Calculated properties

Formula; Space group; Functional; Result
AlTi₂TaB₈; P6/mmm; r2SCAN; electronic DOS in a window of about ±0.4 eV centered on the Fermi energy 0.201 states/eV per atom
TiAsTe; C2/m; LDA; electronic DOS in a window of about ±0.4 eV centered on the Fermi energy 0.259 states/eV per atom
NiPd; R3̄m; r2SCAN+rVV10; "electronic DOS in a window of about ±0.4 eV centered on the Fermi energy 0.687 states/eV per atom; spin polarization ratio near the Fermi energy -53.43 %; largest on-site spin moment 1.024 Bohr magnetons"
Al₃RhTa₂; P6₃/mmc; r2SCAN; electronic DOS in a window of about ±0.4 eV centered on the Fermi energy 0.535 states/eV per atom
PbGeTe₃; P3̄1m; LAK; electronic DOS in a window of about ±0.4 eV centered on the Fermi energy 0.458 states/eV per atom
PtAg₅Y₂P₂; Fmm2; PBEsol; "electronic DOS in a window of about ±0.4 eV centered on the Fermi energy 0.321 states/eV per atom; G_H 36.56 GPa; Young's modulus (Voigt–Reuss–Hill average) 98.24 GPa; maximum zone-centre phonon frequency ω_max of the modelled cell 349.0 cm^-1; E_mix (ref. YPt₃P and YAg₃P, both P4mm) 16.39 meV/atom; Poisson's ratio from the Hill-averaged bulk and shear moduli 0.344"
TiTe; Pnma; LDA; electronic DOS in a window of about ±0.4 eV centered on the Fermi energy 0.799 states/eV per atom
Ti3Fe6In2Ga; Immm; LDA; "electronic DOS in a window of about ±0.4 eV centered on the Fermi energy 1.016 states/eV per atom; spin polarization ratio near the Fermi energy -43.52 %; largest on-site spin moment 0.549 Bohr magnetons"